DFT results

Crystal & Space group & Case & Theory & Remark & Result \\
\hline
gaseous Hf(iPr)(NMe2)3 & - & name: tris(dimethylamido)(isopropyl)hafnium & ωB97M-V without VV10//ωB97X-D3(BJ) & not checked against measurements & mean static electronic polarizability 27.7 Å³ \\
ferroelectric Pca2_1 Hf$_{0.5}$Zr$_{0.5}$O$_{2}$(001) film sandwiched between Mo(110) electrodes under short-circuit conditions & - & 8 cation planes thick, ordered alloy, bcc Mo strained to fit the film, abrupt single-domain model, polarization counted from cubic fluorite, with V in place of all the outermost cations and 1/2 O added for each outermost cation at its top interface, at the bottom electrode & spin-polarized r²SCAN+rVV10 on geometries relaxed without spin & the same calculation in r2SCAN+rVV10 missed its lab check; sensitive to spin; includes any change in the interface's bonding & change in the electron barrier on polarization switching (pointing away from the electrode minus toward it) 0.23 eV \\
amorphous Ga-Zn mixed oxide with a molar Ga-to-Zn ratio of 1:1 & - & H atom (neighbours Ga at 1.71 Å (which has 3 O), Ga at 1.80 Å (3 O); nearest O at 2.77 and 2.83 Å) at an O vacancy holding two H (charge +2; as one H on metal and a hydroxyl; the missing O was bonded to 2 Ga and 1 Zn; nearest metals Ga at 1.9 Å, Ga at 1.9 Å, Ga at 3.5 Å, Zn at 3.8 Å and Ga at 3.8 Å) & r2SCAN meta-GGA & such values missed their lab check, which had only other elements; a learned potential made the glass; includes a lasting rearrangement of the glass & quadrupole coupling C_Q of ²H 0.066 MHz; field-gradient asymmetry η 0.26 \\
hydroxylated α-Al2O3(0001), with 15.3 bridging OH per nm² & - & reaction O-H* + O-Al(NMe2)2* → (O)2Al(NMe2)* + HNMe2 (later ligand exchange; following O-H* + Al(NMe2)3 → O-Al(NMe2)2* + HNMe2; the grafted Al is bonded to one O and one OH of the surface), 1.37 nm² cell & r²SCAN+rVV10 & - & length of the new Al-O bond in the product 1.74 Å \\
a-In$_{2}$O$_{3}$ & - & O atom (bonded to 3 In; 2.72 Å from the defect) at interstitial H (charge -1; as H on metal; nearest metals In at 1.9 Å, In at 2.0 Å, In at 2.8 Å, In at 3.3 Å and In at 3.6 Å) & HSE06 on r²SCAN geometries & such values missed their lab check; a learned potential made the glass; usually not the lowest form at this charge & quadrupole coupling C_Q of ¹⁷O 5.62 MHz \\
Zr & P63/mmc & Mg migration by the vacancy mechanism, on Zr's site, paired with a vacancy of Zr & optB86b-vdW on r²SCAN geometries & the same calculation in r2SCAN missed its lab check on differences between solutes & activation energy of diffusion with equilibrium vacancies 2.81 eV; activation energy of diffusion at a fixed vacancy concentration 0.64 eV \\
amorphous In-Ga-Zn-O (In:Ga:Zn = 10:1:1) & - & Zn atom (bonded to 4 O at 1.91 to 2.05 Å), defect-free, quenched sample 6 & r²SCAN with semicore states & such values missed their lab check; a learned potential made the glass & quadrupole coupling C_Q of ⁶⁷Zn 26.7 MHz \\
vacant oxygen site near the boundary between amorphous SiO$_{2}$ and the ($\bar{2}$01) face of β-phase Ga$_{2}$O$_{3}$ & - & 2.9 Å into the β-Ga2O3 from interface 1, total charge +1, reaction: H in the O vacancy → the vacancy + H on a nearby anion & r²SCAN + transition-state theory with a kT/h prefactor & one path at one site in one model; not checked against measurements & log10 of the zero-point-corrected forward rate per second (at 125 °C) -14.2; log10 of the zero-point-corrected forward rate per second (at 400 °C) -2.9; log10 of the zero-point-corrected reverse rate per second (at 125 °C) -2.9; log10 of the zero-point-corrected reverse rate per second (at 400 °C) 3.8 \\
corundum-type gallium oxide & - & Se$_\text{O}$ center & r2SCAN meta-GGA & - & unpaired electrons (charge +6) 0.0; unpaired electrons (charge +5) 1; unpaired electrons (charge +4) 0.0; unpaired electrons (charge 0) 0.0; local moment on the Se atom (charge +5, in its PAW sphere) 0.41 μB \\
(110) facet of CuCl & - & reaction Cu* + DME(g) → Cu(DME)* (DME = 1,2-dimethoxyethane) at a top Cu atom (originally bonded to 3 Cl), 1.60 nm² cell & r²SCAN+rVV10 & not checked against measurements; the whole slab distorted, so it may not be the real surface & reaction energy of the ligand's uptake -0.94 eV \\
As_Ru defect 2.3 Å below the Ru(10$\bar{1}$1) surface & - & - & rev-vdW-DF2 & - & height of As above the clean surface's top atoms -2.27 Å; displacement of As from the lattice site 0.03 Å; distance from As to the nearest Ru 2.60 Å; Bader charge of As 0.05 e; largest displacement of a host atom 0.06 Å \\
the reaction RhCl3* → RhCl2* + Cl* on Rh(111) precovered with 9.9 O per nm² & - & 1.01 nm² cell & r²SCAN+rVV10//rev-vdW-DF2 & the same calculation in rev-vdW-DF2 missed its lab check on clean surfaces' barriers; the layer rearranges into a higher form than its reference, and a lower one may exist; the search may have missed a lower arrangement of the layer; the slab's lower magnetic state isn't used & activation barrier from the adsorbed reactant 0.66 eV; reverse activation barrier from the separately adsorbed products 0.42 eV; energy of the transition state relative to the gas-phase reactant -2.11 eV \\